{"formula": "CaO2Zn", "sg": "R-3m, rhombohedral", "xc": "rigid-ion Morse (force field)", "bulk modulus [GPa]": 141}
{"formula": "Ba2GaLiO4", "sg": "P4/mmm, tetragonal", "xc": "DFT-PBEsol", "density [g/cm³]": 5.537, "mean distance to the nearest neighbour [Å]": 2.080, "lattice constant a [Å]": 3.977, "lattice constant c [Å]": 7.874, "mean distance from the Ga site to its 6 nearest neighbours [Å]": 2.050}
{"formula": "GeO4Si", "sg": "Cmmm, orthorhombic", "case": "constrained to the SnSiO4 lattice", "xc": "DFT-PBEsol", "lowest optical phonon at the zone centre (negative if imaginary) [cm⁻¹]": 167.0}
{"formula": "MgN2Pb", "sg": "P3m1, trigonal", "case": "at p = 12 GPa", "xc": "SevenNet-0+D3(BJ) (machine-learned potential)", "remark": "without LO-TO splitting", "highest zone-center phonon frequency [cm⁻¹]": 619}